First-principles data

| Crystal | System | Theory | Remark | Trap energy ET − Ev in In0.5Ga0.5As band-edge reference, vertical transition +3 → +2 [eV] | Lattice relaxation energy following the vertical +3 → +2 transition [eV] | Total mass-weighted displacement, +3/+2 [amu^½ Å] |
|---|---|---|---|---|---|---|
| As vacancy near the interface of Al2O3 on an As-terminated In0.5Ga0.5As(001) surface | 3.8 Å into the In0.5Ga0.5As from interface 1, the upper As-terminated (001) face of In0.5Ga0.5As against Al2O3, at a site bonded to 2 Ga + 2 In | HSE | one site in one model; a metastable level; this method missed its lab check; includes rebonding | 0.69 | 0.55 | 7.0 |